Simulation summary

Within r2SCAN on HSE06 geometries, substitutional lanthanum on the zirconium site adjacent to substitutional titanium on the hafnium site in ordered Hf₀.₅Zr₀.₅O₂ (Pc) (polar orthorhombic phase, Hf and Zr in alternate (001) planes, charge -2, spin 1/2, about C1 symmetry, nucleus: Ti with 7 O at 1.92 to 2.48 Å, part of the defect and with the most spin) (remark: transition-metal guests' couplings missed their lab check; the orbital term is left out, and may be large; in a test radical the isotropic part was over 25% off the all-electron value) is found to have an axial ⁴⁷Ti hyperfine coupling b (A∥ = a + 2b) of 14.9 MHz.